{"compound": "one bismuth atom on free-standing monolayer 1H-WS2 with oxygen in place of one sulfur of the upper face", "system": "at the transition state for passing through", "method": "r2SCAN+rVV10", "d_min(Bi–W) [Å]": 2.57, "E_def of the sheet [eV]": 9.32}